Calculated properties

CaBaSbF7 (P21/c), 121Sb Mössbauer parameters
functional: r2SCAN
isomer shift against InSb (Sb): -6.49 mm/s
quadrupole coupling (Sb): 11.60 mm/s
field gradient Vzz (Sb): -26.4 ×10²¹ V/m²
field gradient's asymmetry (Sb): 0.25

Ti10Ge3Sb3 (P-62m), 121Sb Mössbauer parameters
functional: r2SCAN
isomer shift against InSb (Sb): 2.17 mm/s
quadrupole coupling (Sb): 5.20 mm/s
field gradient Vzz (Sb): -11.9 ×10²¹ V/m²
field gradient's asymmetry (Sb): 0.84

PuSbTe (P4/nmm), 121Sb Mössbauer spectrum
functional: r²SCAN+rVV10
isomer shift against InSb (Sb): -1.00 mm/s
quadrupole coupling (Sb): 17.49 mm/s
field gradient Vzz (Sb): -39.9 ×10²¹ V/m²
field gradient's asymmetry (Sb): 0.00

AuK2Sb (Cmcm), 121Sb Mössbauer parameters
functional: r²SCAN+rVV10
isomer shift against InSb (Sb): 1.05 mm/s
quadrupole coupling (Sb): 6.26 mm/s
field gradient Vzz (Sb): -14.3 ×10²¹ V/m²
field gradient's asymmetry (Sb): 0.08

Ag4Sb3S8 (R-3m), 121Sb Mössbauer parameters
functional: r2SCAN
isomer shift against InSb (Sb): -5.66 mm/s
quadrupole coupling (Sb): -2.01 mm/s
field gradient Vzz (Sb): 4.58 ×10²¹ V/m²
field gradient's asymmetry (Sb): 0.06

Na3SbTe3 (P213), 121Sb Mössbauer parameters
functional: r²SCAN+rVV10
isomer shift against InSb (Sb): -3.99 mm/s
quadrupole coupling (Sb): 6.19 mm/s
field gradient Vzz (Sb): -14.1 ×10²¹ V/m²
field gradient's asymmetry (Sb): 0.00

Ni9Cr2Sb (P4/mmm), 121Sb Mössbauer parameters
functional: r2SCAN
isomer shift against InSb (Sb): 3.12 mm/s
quadrupole coupling (Sb): -1.24 mm/s
field gradient Vzz (Sb): 2.84 ×10²¹ V/m²
field gradient's asymmetry (Sb): 0.00

In6SbO12 (R-3), 121Sb Mössbauer spectrum
functional: r2SCAN
isomer shift against InSb (Sb): 8.07 mm/s
quadrupole coupling (Sb): -1.91 mm/s
field gradient Vzz (Sb): 4.35 ×10²¹ V/m²
field gradient's asymmetry (Sb): 0.00

InPd4Sb (Pnma), 121Sb Mössbauer parameters
functional: r2SCAN
isomer shift against InSb (Sb): 1.27 mm/s
quadrupole coupling (Sb): -5.61 mm/s
field gradient Vzz (Sb): 12.8 ×10²¹ V/m²
field gradient's asymmetry (Sb): 0.62

MnCs4SbCl12 (P4/mmm), 121Sb Mössbauer parameters
functional: r²SCAN+rVV10
isomer shift against InSb (Sb): 3.67 mm/s
quadrupole coupling (Sb): 1.35 mm/s
field gradient Vzz (Sb): -3.09 ×10²¹ V/m²
field gradient's asymmetry (Sb): 0.00

C20H22F6S2Sb (P-1), 121Sb Mössbauer parameters
functional: r²SCAN+rVV10
isomer shift against InSb (Sb): 9.89 mm/s
quadrupole coupling (Sb): -0.42 mm/s
field gradient Vzz (Sb): 0.95 ×10²¹ V/m²
field gradient's asymmetry (Sb): 0.86

InZn2SbO6 (C2/c), 121Sb Mössbauer parameters
functional: r2SCAN
isomer shift against InSb (Sb): 7.50 mm/s
quadrupole coupling (Sb): 4.23 mm/s
field gradient Vzz (Sb): -9.65 ×10²¹ V/m²
field gradient's asymmetry (Sb): 0.03

Cu2Ba3K2Sb2S10 (C2/m), 121Sb Mössbauer parameters
functional: r²SCAN+rVV10
isomer shift against InSb (Sb): -2.41 mm/s
quadrupole coupling (Sb): 11.74 mm/s
field gradient Vzz (Sb): -26.8 ×10²¹ V/m²
field gradient's asymmetry (Sb): 0.07

Bi2Y5Sb2 (Cmce), 121Sb Mössbauer parameters
functional: r²SCAN+rVV10
isomer shift against InSb (Sb): 1.54 mm/s
quadrupole coupling (Sb): -1.37 mm/s
field gradient Vzz (Sb): 3.12 ×10²¹ V/m²
field gradient's asymmetry (Sb): 0.43

FeSbF4 (C2/m), 121Sb Mössbauer parameters
functional: r2SCAN
isomer shift against InSb (Sb): -6.43 mm/s
quadrupole coupling (Sb): 21.81 mm/s
field gradient Vzz (Sb): -49.7 ×10²¹ V/m²
field gradient's asymmetry (Sb): 0.46

Pd6Ge2Sb (P-62m), 121Sb Mössbauer spectrum
functional: r2SCAN
isomer shift against InSb (Sb): 1.71 mm/s
quadrupole coupling (Sb): -5.10 mm/s
field gradient Vzz (Sb): 11.6 ×10²¹ V/m²
field gradient's asymmetry (Sb): 0.00